Simulation summary

Crystal & Space group & Case & Functional & Remark & Work function φ [eV] \\
\hline
Ni$_2$Co (0001) & P-3m1 & d$_{slab}$ = 18.0 Å & rVV10 & - & 5.14 \\
Hf2NbCN2 & I4mm & (110) surface, 11.2 Å film & rev-vdW-DF2 & - & 3.12 \\
CuAuPt$_4$ (110) & P4/mmm & d$_{slab}$ = 7.8 Å & HSE06 & - & 5.53 \\
AlRu$_2$Nb (110) & P4/mmm & d$_{slab}$ = 4.4 Å & LDA & doubtful & 4.61 \\